Computed values

K3TlF4 (I4/mmm)
functional: DFT (r2SCAN)
distance to the next valence band: 2.35 eV

C12H9Cl5FeN3P3 (P21/m)
functional: hybrid DFT (HSE06)
computed band gap: 3.69 eV

Sc2Ni3Ga9 (C2/c)
functional: DFT (r2SCAN)
volume: 14.9 Å³ per atom

Nb4Zn2C (Fd-3m)
functional: DFT (r2SCAN)
mean Bader basin volume (Nb): 15.4 Å³
mean Bader basin volume (Zn): 15.5 Å³
mean Bader basin volume (C): 12.0 Å³

Sn5Sb4Te (Immm), Mössbauer signal from 121Sb nuclei
functional: r2SCAN+rVV10
mean isomer shift against InSb: -1.23 mm/s

Y7ScO12 (C2/c)
functional: GW (G0W0 from r2SCAN)
computed band gap: 6.11 eV

URh2B2C (I4/mmm)
functional: DFT (r2SCAN)
largest spin moment within a sphere: 1.99 μB

FrHgF4 (C2/c)
functional: DFT (r2SCAN)
formation energy: -1.91 eV per atom

SrPtZn2Al (Imm2)
functional: DFT (r2SCAN)
states at the Fermi level: 0.45 per eV per atom

MoNi5Pt6 (Immm)
functional: DFT (r2SCAN)
resistivity times mean free path along worst axis: 21.0 ×10⁻¹⁶ Ω m²
spin polarisation of current: 11 %

ErZnSn2 (P4/nmm)
functional: DFT (r2SCAN)
remark: metallic, and in good metals electrons carry most of the heat
bulk over shear modulus: 2.02
longitudinal sound speed: 3.66 km/s
transverse sound speed: 2.00 km/s
mean sound speed: 2.23 km/s
Debye temperature: 234 K
minimum lattice thermal conductivity: 0.53 W/(m K)

K3Tl2AgI6 (C2/m)
functional: r2SCAN+rVV10
field gradient Vzz (Tl): 2.69 ×10²¹ V/m²
field gradient's asymmetry (Tl): 0.17
field gradient Vzz (Ag): -0.186 ×10²¹ V/m²
field gradient's asymmetry (Ag): 0.49

Yb3Ga4Ge6 (C2/m)
functional: DFT (r2SCAN)
electrons per atom (filled shells, Ga 4p): 2.0
band centre from the Fermi level (filled shells, Ga 4p): -4.22 eV
electrons per atom (filled shells, Ge 4s): 1.2
band centre from the Fermi level (filled shells, Ge 4s): -9.16 eV
electrons per atom (filled shells, Ge 4p): 2.8
band centre from the Fermi level (filled shells, Ge 4p): -3.48 eV

NbMoB3 (Cmcm)
functional: DFT (r2SCAN)
elastic constant (C44): 232 GPa
elastic constant (C55): 252 GPa
elastic constant (C66): 233 GPa

SrZnIn6 (P4/mmm)
functional: DFT (r2SCAN)
absorption of a small sphere in water (400 to 700 nm): 11 μm²/μm³
absorption of a small sphere in water (700 to 1350 nm): 3.6 μm²/μm³

SrAl2As2 (R-3m)
functional: r2SCAN+rVV10
gap slope with pressure: -44.0 meV/GPa
computed gap slope with log volume: 2.74 eV
computed least direct gap slope with log volume: -5.61 eV
hydrostatic bulk modulus: 62.3 GPa

NaGdMgWO6 (P21)
functional: DFT (r2SCAN)
gap slope with pressure: 10.5 meV/GPa
computed gap slope with log volume: -1.45 eV
computed least direct gap slope with log volume: -1.58 eV
log moment slope with log volume: 0.01
hydrostatic bulk modulus: 139 GPa

La2Mg2Co (P4/mmm)
functional: DFT (r2SCAN)
interband ε2 (0.5 eV): 89
interband ε2 (0.75 eV): 50
interband ε2 (1 eV): 35
interband ε2 (1.25 eV): 29
interband ε2 (1.5 eV): 23
interband ε2 (2 eV): 11

Mg3Rh2PtZn3 (P-62m)
functional: DFT (r2SCAN)
formation energy: -0.44 eV per atom

CaSc2Rh3 (P4/mmm)
functional: DFT (r2SCAN)
interband ε2 (0.5 eV): 64
interband ε2 (0.75 eV): 37
interband ε2 (1 eV): 38
interband ε2 (1.25 eV): 24
interband ε2 (1.5 eV): 15
interband ε2 (2 eV): 9.5

Sc8CTe4S3 (R-3m)
functional: DFT (r2SCAN)
interband ε2 (0.5 eV): 34
interband ε2 (0.75 eV): 21
interband ε2 (1 eV): 16
interband ε2 (1.25 eV): 12
interband ε2 (1.5 eV): 11
interband ε2 (2 eV): 9.9

Cr5Ir (Cmmm)
functional: DFT (r2SCAN)
nearest neighbours (Cr–Cr): 2.56 Å
nearest neighbours (Cr–Ir): 2.60 Å

AgAu6Sn (P-6m2)
functional: DFT (r2SCAN)
states at the Fermi level: 0.26 per eV per atom

Na2PbUCl8 (P2/m)
functional: r2SCAN+U
hole mass (along [101]): 0.36 m_e
hole mass (along b): 2.6 m_e